DFT results

Mn3PtB (Pm-3m) was studied in r²SCAN, where its density equals 9.33 g/cm³, its energy above competing phases equals 336 meV/atom, its cohesive energy equals 4.51 eV/atom and its states at Fermi level equals 0.51 per eV per atom.